DD-RSH-CAM gives an interstitial arsenic atom in CdMg3Te4 (space group P-43m) (chemically ordered alloy) (remark: a lower state may be missing; the guest may have taken a host atom's site; spin-orbit coupling matters here, and is left out; this method missed its lab check) a transition level above valence band (+3/+1) of 0.69 eV and a transition level below conduction band (+3/+1) of 2.67 eV.
HSE06 predicts that a complex of an interstitial copper atom and nitrogen incorporated on the oxygen sublattice in alpha-Al2O3 (charge +3, spin 3/2, about C1 symmetry, nucleus: Cu with 5 O at 1.91 to 1.98 Å, 1 N at 1.93 Å and 1 Al at 2.28 Å, part of the defect, 1.93 Å from the atom with the most spin) (remark: transition-metal guests' couplings missed their lab check; much of the isotropic part may be the PAW potential's error; the orbital term is left out, and may be large) has an isotropic ⁶³Cu hyperfine coupling a of -193 MHz.
transition-state theory on r2SCAN+rVV10 predicts that the reaction O-Ta(NtBu)(NEtMe)2* + H2O → O-Ta(NtBu)(NEtMe)(OH)* + HNEtMe (co-reactant's ligand exchange; following O-H* + Ta(NtBu)(NEtMe)3 → O-Ta(NtBu)(NEtMe)2* + HNEtMe; the grafted Ta is bonded to one O of the surface) on SiO2(101) (α-cristobalite, 4.9 single silanols/nm²) (slab area 1.63 nm² per cell) (remark: this method missed its lab check on barriers; a higher saddle may lie on the way; a lower path may exist; the products lie above the transition state; the reference surface relaxed to a lower form) has a log10 of the rate of crossing the barrier in s⁻¹ (from the gas at 1 Torr, per free site, 100 °C) of 4.2, a log10 of the rate of crossing the barrier in s⁻¹ (from the gas at 1 Torr, per free site, 200 °C) of 3.4, a log10 of the rate of crossing the barrier in s⁻¹ (from the gas at 1 Torr, per free site, 300 °C) of 3.0, a log10 of the rate of crossing the barrier in s⁻¹ (from the gas at 1 Torr, per free site, 400 °C) of 2.6, a log10 of the rate constant of crossing the barrier in s⁻¹ (from the adsorbed state, 100 °C) of 6.4 and a log10 of the rate constant of crossing the barrier in s⁻¹ (from the adsorbed state, 200 °C) of 7.5.
PBEsol predicts that B diffusion along the Σ9 (114)[1-10] STGB in bcc Mo (remark: the same calculation in r2SCAN missed its lab check) has a segregation energy from its most stable site in bulk Mo (negative if bound) of -3.47 eV.
DD-r2SCAN predicts that a complex of a zinc-site vacancy and aluminum incorporated on the gallium sublattice in GaInO4Zn (space group P2/m) (ordered-cation model, N↑ − N↓ equivalent to 1 μB at q = -1 and 0 μB at q = -2) (remark: one charge is never the lowest (negative U)) has a transition level above valence band (-1/-2) of 1.81 eV and a transition level below conduction band (-1/-2) of 2.27 eV.
HSE06 on r2SCAN geometries gives a Zn atom (bonded to 4 O; 3.53 Å from the defect) at an O vacancy (charge +2; the missing O was bonded to 1 Ga and 3 Zn; nearest metals Zn at 1.7 Å, Zn at 2.4 Å, Ga at 2.4 Å, Zn at 3.0 Å and Ga at 3.3 Å) in amorphous multicomponent oxide with In, Ga and Zn cations in a mole ratio of 1:1:2 (remark: such values missed their lab check; a learned potential made the glass; includes a lasting rearrangement of the glass) a quadrupole coupling C_Q of ⁶⁷Zn of -16.9 MHz.
CCSD(T)//ωB97X-D3(BJ) gives gaseous MoCpH(CO) (name: carbonyl(cyclopentadienyl)hydridomolybdenum) (remark: not checked against measurements; a ground state's spin is unsure) an adiabatic electron affinity of 1.39 eV and an anion vertical detachment energy of 1.84 eV.
HSE06 ΔSCF on r2SCAN+rVV10 geometries gives a surface O atom (bonded to H and Hf, and to Ru of the adsorbate; accepting an H bond from O; level with the adsorbate-free surface's top heavy atom) beside intact adsorbed RuO4 on (-111)-oriented monoclinic HfO2 with a hydroxylated surface holding 2.3 terminal OH, 2.3 bridged OH and 2.3 H2O per square nanometre (adsorption density 0.76 nm⁻²) (remark: its lab check passed, but had no case like this; a bond of the surface opens) a core-level O 1s binding energy (from the vacuum level of the adsorbate-free surface, calibrated to one measured line) of 536.48 eV and a core-level O 1s binding-energy shift (relative to the substrate's own line) of 1.75 eV.
PBEsol on rescaled r2SCAN geometries gives a freestanding 1.14 nm thick membrane with (100) surface orientation, made of Rh (space group Fm-3m) (6 atomic layers thick, top surface covered by an ordered chlorine overlayer at 6.9 atoms nm⁻²) (remark: functionals differ widely on its moments) a density of states at the Fermi level (per atom of the conductor) of 1.50 states/(eV atom).
HSE06 predicts that a C atom (bonded to 1 C at 1.66 Å and 3 Si at 1.91 to 1.94 Å; bonded to the added C; 6.4 Å into the 4H-SiC from the interface at the Si face (0001) of 4H-SiC) at C on Si's site (charge 0; 5.8 Å into the 4H-SiC from the interface at the Si face (0001) of 4H-SiC) in a stack of SiO2 on polar 4H-SiC surfaces (remark: one small model of the interface) has an intrinsic-atomic-orbital (IAO) charge of C (ground state) of -0.76 e.
harmonic transition-state theory on RPBE//rev-vdW-DF2 gives the splitting of surface-bound MoN(CO)3 into surface-bound Mo(CO)3 and one nitrogen adatom on the (001) face of beta-Mo2N terminated by molybdenum and nitrogen (remark: a ligand is bound by another atom than usual) a log10 of the backward rate constant in s⁻¹ (300 °C, per site at unit coverages) of 10.5.
r2SCAN+rVV10 gives SiMe2Cl2 adsorbed on Si(111), with one H on each top Si atom (molecular adsorbate, areal density 0.87 nm⁻²) (remark: not checked against measurements) an adsorption energy (negative if bound) of -0.27 eV.
harmonic transition-state theory on r2SCAN+rVV10//rev-vdW-DF2 gives the step HI* + F* → HF* + I* on Ru(0001) with a preadsorbed F coverage of 11.8 nm⁻² (cell cross-section 1.02 nm^2) (remark: the same calculation in rev-vdW-DF2 missed its lab check on clean surfaces' barriers; an adsorbed state may be short-lived; the barrier may be far too high, as the top wasn't joined to the reactant; a lower path, on which other bonds change too, may exist; no saddle, as the path falls straight to the products) a log10 of the backward rate constant in s⁻¹ (300 °C, per site at unit coverages) of -6.1.
r2SCAN gives an interstitial hydrogen atom in c-AsB (charge +1, Cs symmetry, atom: the defect's H, with 1 B and 1 As as neighbours) (remark: nearly free or unstable along this axis, and far from harmonic) an on-site force constant (softest axis, with all other atoms held) of 0.23 eV/Å².
r2SCAN with semicore states gives a Zn atom (bonded to 5 O at 1.98 to 2.16 Å) in amorphous multicomponent oxide with In, Ga and Zn cations in a mole ratio of 1:2:1 (defect-free quenched configuration #5) (remark: such values missed their lab check; a learned potential made the glass) a quadrupole coupling C_Q of ⁶⁷Zn of -14.4 MHz.
r2SCAN gives Sn at the fcc Ir Σ5 (310)[001] symmetric tilt GB (solute on the roomiest Ir site, 0.94 nm² of boundary per solute atom) (remark: this method missed its lab check) a segregation energy from a substitutional site in bulk Ir (negative if bound) of -1.11 eV.
r2SCAN predicts that substitutional Al on Si sites at the MoSi2(110)/TiN(111) interface (tetragonal MoSi2, N-terminated TiN) (area per solute 0.71 nm², supercell with 4:9 surface cells, rotation angle 0.1°, in-plane strains in TiN of 0.9% and 0.6%) (remark: not checked against measurements; an idealized interface, with no sites tried inside the TiN; the fracture surfaces are metastable) has a free-surface segregation energy from a substitutional site in bulk MoSi2 (negative if bound) (solute on the TiN fracture surface) of -0.85 eV.
BEEF-vdW on rescaled rev-vdW-DF2 geometries gives near-surface N diffusion into the Sc-terminated ScSi(010) slab (axes c < a < b, 5.2×10¹⁴ N atoms/cm² adlayer (3 per cell), weakest-bound atom, others on the surface, most stable surface site → most stable site ≤ 2.15 Å deep) (remark: not checked against measurements; a lower route may have been missed) an overall barrier (without zero-point energy) of 0.68 eV.
r2SCAN predicts that an O atom (bonded to 1 In, 1 Ga and 1 Zn; 2.86 Å from the defect) at interstitial H (charge -1; as H on metal; nearest metals Ga at 1.6 Å, Zn at 1.8 Å, In at 2.5 Å, Zn at 2.7 Å and Ga at 3.1 Å) in amorphous multicomponent oxide with In, Ga and Zn cations in a mole ratio of 4:1:1 (remark: not checked against measurements; a learned potential made the glass; usually not the lowest form at this charge; includes a lasting rearrangement of the glass; without the cell's charged background, about 0.2 eV higher per unit of positive charge; with the core hole its sign may differ) has an initial-state O 1s binding-energy shift (relative to its element's mean in the defect-free film) of 0.29 eV and an initial-state O 1s binding-energy shift (relative to the same atom without the defect) of 0.00 eV.
r2SCAN+rVV10 predicts that the reaction Si-CH3 + HBr → Si-Br + CH4 of one molecule with one Si-CH3 bond in organosilicate glass (SiCOH) with one methyl group to three Si (modelled as Si30C10O55H30) (at one 1.84 Å bond picked for a low product, with the attacked Si bonded to 3 O and 1 C, and the leaving C to 3 H and 1 Si at angles of 111°, 111° and 111° to the bond) (remark: the glass is a bond-switching model) has a zero-point correction to the energy of the molecule beside the bond before it reacts (relative to the free gas and the empty glass) of 0.04 eV, a zero-point correction to the transition-state energy (relative to the free gas and the empty glass) of 0.09 eV and a zero-point correction to the reaction energy (from the free gas and the empty glass, with the by-product removed to the gas) of 0.08 eV.
HSE06 predicts that regular network Zn-O bond near the interface of a-In3GaZn2O8 with an a-Al2O3 overlayer (0.6 Å into the amorphous In3GaZn2O8 from interface 2, total charge 0, reaction: Zn-O + H2 → Zn-H + H-O) (remark: one path at one site in one model; may include a change elsewhere in the stack; the top is that of the reactants' approach, before the bond breaks; the reactants have a lower arrangement; not checked against measurements) has a forward barrier of 0.19 eV.
HSE06 ΔSCF on r2SCAN+rVV10 geometries predicts that a C atom (in C4H13N2OSn; bonded to 3 H and N; one of 4 alike) of the adsorbed product of the step O-Sn(NMe2)3* + H2O → O-Sn(NMe2)2(OH)* + HNMe2 (earlier: Sn(NMe2)4 binds at O-H and loses NMe2 as HNMe2) on hydroxylated β-Ga2O3(010) surface with 5.8 terminal and 5.8 bridging OH groups per nm² (adsorption density 0.73 nm⁻²) (remark: its lab check passed, but had no case like this; the product may have lower forms) has a core-level C 1s binding energy (from the vacuum level of the adsorbate-free surface, calibrated to one measured line) of 290.90 eV.
r2SCAN+rVV10//rev-vdW-DF2 gives solid Mo(C4H6F3O)4O (C4H6F3O has SMILES CC(C)([O-])C(F)(F)F) (molecular crystal, space group P-1, hypothetical packing copied from the W analogue) (remark: the same calculation in rev-vdW-DF2 missed its lab check on differences between like compounds; melting and decomposition are ignored; a very soft mode may overstate the entropy and pressure) a log10 of the vapor pressure in Pa (125 °C) of -0.5.
RPBE on r2SCAN geometries predicts that interstitial Cd in WC (space group P-6m2) (remark: not checked against measurements; it pushes an atom of C off its site) has a solution energy (against bulk Cd) of 14.34 eV.